Calculated properties

DFT-HSE06 run on 4H-SiC, rhodium on the silicon site (RhSi), 4H polytype, charge -2, spin 3/2, on the hexagonal site of Si, about C3v symmetry, nucleus: C with 3 Si at 1.82 Å and 1 Rh at 2.09 Å, 2.09 Å from the atom with the most spin finished: ¹³C hyperfine A-tensor eigenvalue closest to zero = 2.70 MHz, intermediate-magnitude principal value of the ¹³C hyperfine tensor = 2.70 MHz, ¹³C hyperfine tensor eigenvalue with the largest absolute value = 13.2 MHz, core spin-polarisation contribution to the ¹³C Fermi contact term = -4.04 MHz